First-principles data

compound  symmetry  system  method  result
MoWTa₂S₈  P3m1  neutral W on the Ta site (WTa) (site 1 of 2), simulation box of 48 atoms  r2SCAN+D3(BJ)  D(E) averaged from about 0.4 eV below to about 0.4 eV above E_F 0.288 states/eV per atom
Mg₅Si₃  I4/mcm  Pb-on-Si substitution (PbSi) (5-fold site), 16.7% Pb-doped  r²SCAN  D(E) averaged from about 0.4 eV below to about 0.4 eV above E_F 0.332 states/eV per atom
Hf3Zr2TaN6  P3m1  neutral Hf-on-Zr antisite (site 2 of 2), 48-atom cell  r2SCAN+rVV10  D(E) averaged from about 0.4 eV below to about 0.4 eV above E_F 0.264 states/eV per atom
Ti₈CN₄  R-3m  neutral N vacancy (VN) (site 1 of 2), simulation box of 26 atoms  GGA-PBEsol  D(E) averaged from about 0.4 eV below to about 0.4 eV above E_F 0.641 states/eV per atom
Ti2WRu  P4/mmm  -  LDA+SOC  D(E) averaged from about 0.4 eV below to about 0.4 eV above E_F 0.782 states/eV per atom
NiPdPtMo  P4mm  neutral Mo vacancy (VMo), simulation box of 32 atoms  HSE03  D(E) averaged from about 0.4 eV below to about 0.4 eV above E_F 0.645 states/eV per atom
Co₈RhS₈  I4/mmm  Mn-on-Co substitution (MnCo), site fraction 1/16  GGA-PBEsol  D(E) averaged from about 0.4 eV below to about 0.4 eV above E_F 0.533 states/eV per atom; near-E_F spin polarization -3.24 %; cell spin magnetic moment 0.445 Bohr magnetons; maximum site-projected spin moment 0.515 Bohr magnetons
AlAu₃Y₄  Pmm2  Zn-on-Au substitution (ZnAu) (site 1 of 3), site fraction 1/12  HSE  D(E) averaged from about 0.4 eV below to about 0.4 eV above E_F 0.660 states/eV per atom
Ge7C  P-43m  neutral Ge vacancy (next to 1 C), 32-atom cell  r²SCAN  D(E) averaged from about 0.4 eV below to about 0.4 eV above E_F 0.229 states/eV per atom
Ag₂Sr₃  R-3  Ba-on-Sr substitution (BaSr) (14-fold site), 5.56% Ba-doped  r²SCAN  D(E) averaged from about 0.4 eV below to about 0.4 eV above E_F 0.739 states/eV per atom
IrPt3Ge4  Pm  neutral Ir-on-Pt antisite (site 2 of 3), 32-atom cell  GGA-PBEsol  D(E) averaged from about 0.4 eV below to about 0.4 eV above E_F 0.258 states/eV per atom
W₃VTa₂  P4/mmm  -  r2SCAN+rVV10  D(E) averaged from about 0.4 eV below to about 0.4 eV above E_F 0.762 states/eV per atom
WHfSi  Pnma  Sc-on-Hf substitution (ScHf), site fraction 1/8  v2-sregTM  D(E) averaged from about 0.4 eV below to about 0.4 eV above E_F 0.361 states/eV per atom
LaPtAs  P63/mmc  Pb substituting for As, 1 in 12  OFR2  D(E) averaged from about 0.4 eV below to about 0.4 eV above E_F 0.306 states/eV per atom
AuCd-type PtNb  -  -  SG4  D(E) averaged from about 0.4 eV below to about 0.4 eV above E_F 0.818 states/eV per atom
NbZr₃HfN₅  R3m  neutral B interstitial (Bᵢ), simulation box of 30 atoms  HSE  D(E) averaged from about 0.4 eV below to about 0.4 eV above E_F 0.250 states/eV per atom
SnHgAg₂Se₂Te₂  Fmm2  Cd-on-Hg substitution (CdHg), site fraction 1/4  GGA-PBEsol  D(E) averaged from about 0.4 eV below to about 0.4 eV above E_F 0.164 states/eV per atom
Al₂PtRhFe₂Ti₂  P-4m2  Si-on-Al substitution (SiAl), site fraction 1/8  GGA-PBEsol  D(E) averaged from about 0.4 eV below to about 0.4 eV above E_F 0.531 states/eV per atom; near-E_F spin polarization 45.98 %; cell spin magnetic moment 4.95 Bohr magnetons; maximum site-projected spin moment 0.911 Bohr magnetons
AuAsTe  P-1  neutral Ar interstitial (Arᵢ), simulation box of 30 atoms  GGA-PBEsol  D(E) averaged from about 0.4 eV below to about 0.4 eV above E_F 0.351 states/eV per atom
L1₁-ordered CuPt  -  -  HSE  D(E) averaged from about 0.4 eV below to about 0.4 eV above E_F 0.297 states/eV per atom
Mn₃Si₄  I4/mmm  -  GGA-PBEsol  D(E) averaged from about 0.4 eV below to about 0.4 eV above E_F 0.628 states/eV per atom; near-E_F spin polarization -13.89 %; maximum site-projected spin moment 0.352 Bohr magnetons
L12 Pt₃Ti  -  Na-on-Pt substitution (NaPt), site fraction 1/24  r²SCAN  D(E) averaged from about 0.4 eV below to about 0.4 eV above E_F 0.751 states/eV per atom
Mo3P  C2  As substituting for P, 1 in 8  r²SCAN  D(E) averaged from about 0.4 eV below to about 0.4 eV above E_F 0.674 states/eV per atom
Pt₂Zr₂Mg  P4/mbm  neutral Pt vacancy (VPt), simulation box of 30 atoms  r²SCAN  D(E) averaged from about 0.4 eV below to about 0.4 eV above E_F 0.680 states/eV per atom
RuIn2  P4/mmm  neutral Ru vacancy, 24-atom cell  HSE  D(E) averaged from about 0.4 eV below to about 0.4 eV above E_F 0.345 states/eV per atom
Hf₃CaN₄  P6₃/mmc  neutral Ca vacancy (VCa), simulation box of 48 atoms  r²SCAN  D(E) averaged from about 0.4 eV below to about 0.4 eV above E_F 0.202 states/eV per atom
Sc₆YSe₈  I4/mmm  -  r2SCAN+SOC  D(E) averaged from about 0.4 eV below to about 0.4 eV above E_F 0.526 states/eV per atom
SrMg5Y4  P4/mmm  -  GGA-PBEsol  D(E) averaged from about 0.4 eV below to about 0.4 eV above E_F 1.010 states/eV per atom
SrCa4Ag2  P21/m  neutral Ca vacancy (3-fold site), 28-atom cell  HSEsol  D(E) averaged from about 0.4 eV below to about 0.4 eV above E_F 0.690 states/eV per atom
Al₃Pt₄La₂Si  P-4m2  neutral Pt self-interstitial (Ptᵢ), simulation box of 30 atoms  HSE  D(E) averaged from about 0.4 eV below to about 0.4 eV above E_F 0.433 states/eV per atom
Au₄MgSr₂Si₃  P-4m2  -  r²SCAN  D(E) averaged from about 0.4 eV below to about 0.4 eV above E_F 0.358 states/eV per atom
Y₆As₅Bi  C2/m  neutral H interstitial (Hᵢ), simulation box of 36 atoms  r²SCAN  D(E) averaged from about 0.4 eV below to about 0.4 eV above E_F 0.129 states/eV per atom